Interstitial Ta in 4H-SiC [P63mc] (4H polytype, charge +3, no free-carrier scattering, 1e20 defects/cm³) was studied in PBEsol (partly with r2SCAN force constants) + T-matrix and Boltzmann transport (remark: the same calculation in r2SCAN missed its lab check on dopants that give free carriers; the defect's scattering is probably a little low; from a small supercell, whose images affect the defect strongly), where its lattice thermal conductivity at 300 K (perpendicular to c) equals 96.3 W/(m K) and its lattice thermal conductivity at 300 K (along c) equals 86.0 W/(m K).

Within HSE06 (partly with r2SCAN force constants) + T-matrix and Boltzmann transport, B_i in InAs (1E20 defects/cc, defect charge +1, free-carrier scattering off) (remark: the same calculation in r2SCAN missed its lab check on dopants that give free carriers; the defect's scattering is probably a little low; from a small supercell, whose images affect the defect strongly) is found to have a lattice thermal conductivity at 300 K (free paths limited by boundaries to 20 nm) of 2.60 W/(m K), a lattice thermal conductivity at 300 K (free paths limited by boundaries to 100 nm) of 4.57 W/(m K) and a lattice thermal conductivity at 300 K (free paths limited by boundaries to 1000 nm) of 7.49 W/(m K).

Ge_Zn in ZnSe (q = +2, without phonon-carrier scattering) was studied in HSE06 (partly with r2SCAN force constants) + T-matrix and Boltzmann transport (remark: the same calculation in r2SCAN missed its lab check on dopants that give free carriers; the defect's scattering is probably a little low; the change in the bonds probably reaches beyond the atoms calculated), where its lattice thermal conductivity at 300 K (1e17 defects/cm³) equals 17.5 W/(m K), its lattice thermal conductivity at 300 K (1e18 defects/cm³) equals 17.5 W/(m K), its lattice thermal conductivity at 300 K (1e19 defects/cm³) equals 16.9 W/(m K), its lattice thermal conductivity at 300 K (1e20 defects/cm³) equals 13.6 W/(m K) and its lattice thermal conductivity at 300 K (1e21 defects/cm³) equals 7.57 W/(m K).

Bi_In in bixbyite In2O3 (indium site of C2 point symmetry, charge q = +2, scattering from mobile carriers omitted, [defect] = 1 × 10²⁶ m⁻³) was studied in PBEsol (partly with r2SCAN force constants) + T-matrix and Boltzmann transport (remark: the same calculation in r2SCAN missed its lab check on dopants that give free carriers), where its lattice thermal conductivity at 300 K (with only the defect's mass change) equals 11.7 W/(m K).